Calculated properties

FeCrI2F2 (I4122), transition: Néel; r²SCAN+U fit to orders, mean field; mean-field T_N from exchange constants fitted to magnetic orderings: 67 K
Tl2MgNiF6 (P4/mmm); r²SCAN+U; formation energy from the elements: -2.63 eV/atom
Hf4Rh7Si6 (Im-3m); r2SCAN meta-GGA; magnetic moment per atom: 0.00 μB per atom
Rb3Pt2Sc3S10 (Cm); r²SCAN+rVV10; atomic volume: 25.0 A^3/atom